DFT results

compound	system	method	remark	E_th (thermochemical, 0 K) [eV]
gas-phase dissociative electron attachment e⁻ + Zr(MeCp)Me(OMe) → ZrMe(OMe)⁻ + MeCp	-	ωB97M-V//ωB97X-D3(BJ)	not checked against measurements	3.99
gas-phase ion-pair formation e⁻ + AlH2(SMe) → AlH2⁺ + SMe⁻ + e⁻	-	ωB97M-V//ωB97X-D3(BJ)	not checked against measurements	9.11
gas-phase dissociative electron attachment e⁻ + AlMe(vinyl) → Al(vinyl)⁻ + CH3	-	B2GP-PLYP-D3(BJ)//ωB97X-D3(BJ)	not checked against measurements	1.77
gas-phase dissociative ionization e⁻ + TeH(OSiMe3) → TeH⁺ + OSiMe3 + 2 e⁻	-	ωB97M-V//ωB97X-D3(BJ)	not checked against measurements	11.65
gas-phase PF3⁺ formation via e⁻ + RuH2(PF3)3 → RuH2(PF3)2 + PF3⁺ + 2e⁻	-	ωB97M-V//ωB97X-D3(BJ)	not checked against measurements	13.13
reaction YCl3(CO)(g) + e⁻ → YCl2(CO)⁻(g) + Cl(g)	-	r²SCAN-D4//ωB97X-D3(BJ)	not checked against measurements	3.52
the gas-phase dissociative electron attachment e⁻ + AsBr2 → AsBr⁻ + Br	-	ωB97M-V//ωB97X-D3(BJ)	not checked against measurements	1.12
gas-phase dissociative ionization e⁻ + P(OMe) → P⁺ + OCH3 + 2 e⁻	-	ωB97M-V//ωB97X-D3(BJ)	not checked against measurements	13.56
gas-phase dissociative ionization e⁻ + Ru(acac)(CO) → Ru(acac) + CO⁺ + 2 e⁻	acac: acetylacetonato	r²SCAN-D4//ωB97X-D3(BJ)	not checked against measurements; a ground state's spin is unsure	16.74
gas-phase dissociative ionization e⁻ + TeH(SMe) → TeH + SMe⁺ + 2 e⁻	-	ωB97M-V//ωB97X-D3(BJ)	not checked against measurements	11.20
gas-phase dissociative ionization e⁻ + S(OMe)2 → S(OMe) + OCH3⁺ (rearranged) + 2 e⁻	-	PBE0-D3(BJ)//ωB97X-D3(BJ)	not checked against measurements	9.93
gas-phase dissociative ionization e⁻ + MoMe(CO) → Mo(CO) + CH3⁺ + 2 e⁻	-	CCSD(T)//ωB97X-D3(BJ)	not checked against measurements	12.46
the gas-phase dissociative ionization e⁻ + MoCp2Br2 → MoCpBr2 + Cp⁺ + 2 e⁻	-	PBE0-D3(BJ)//ωB97X-D3(BJ)	not checked against measurements	10.80
gas-phase dissociative electron attachment e⁻ + CH3CF=CH2 → CH3CFCH⁻ (as loosely held pieces) + H	parent molecule: 2-fluoropropene	CCSD(T)//ωB97X-D3(BJ)	not checked against measurements	2.82
dissociative electron attachment to gas-phase HfF4(py) yielding HfF4⁻ and pyridine	py: pyridine	ωB97M-V//ωB97X-D3(BJ)	not checked against measurements	0.75
gas-phase dissociative electron attachment e⁻ + ZnCl(iPr-amd) → Zn(iPr-amd)⁻ + Cl	iPr-amd: N,N'-diisopropylacetamidinato	PBE0-D3(BJ)//ωB97X-D3(BJ)	not checked against measurements	3.72
gas-phase dissociative ionization e⁻ + AlMe2(OSiH3) → AlMe2 + SiH3O⁺ (rearranged) + 2 e⁻	-	B2GP-PLYP-D3(BJ)//ωB97X-D3(BJ)	not checked against measurements	12.07
dissociative electron ionisation of an isolated PbH molecule (products: Pb, H⁺, 2 e⁻)	-	B2GP-PLYP-D3(BJ)//ωB97X-D3(BJ)	not checked against measurements; an atom's spin-orbit lowering may be too small	15.45
gas-phase dissociative electron attachment e⁻ + SnMe3(SiH3) → SnMe2(SiH3)⁻ + CH3	-	r²SCAN-D4//ωB97X-D3(BJ)	not checked against measurements	0.76
fragmentation of an isolated RuBr(CO)3 molecule into RuBr(CO)2⁻ and CO upon electron attachment	-	PBE0-D3(BJ)//ωB97X-D3(BJ)	not checked against measurements	-1.30
the gas-phase dissociative electron attachment e⁻ + ZrCpF3 → ZrCpF2 + F⁻	-	r²SCAN-D4//ωB97X-D3(BJ)	not checked against measurements	3.17
reaction BFCl(g) + e⁻ → BCl⁻(g) + F(g)	-	r²SCAN-D4//ωB97X-D3(BJ)	not checked against measurements	5.58
dissociative ionization of gas-phase IrOCl3 by electron impact to give IrCl3⁺ + O + 2e⁻	-	CCSD(T)//ωB97X-D3(BJ)	not checked against measurements; some of this molecule's thresholds have a large triples correction; a ground state's spin is unsure	13.39
the gas-phase dissociative ionization e⁻ + Al(OiPr)3 → Al(OiPr)2⁺ (rearranged) + OiPr + 2 e⁻	-	ωB97M-V//ωB97X-D3(BJ)	not checked against measurements	11.44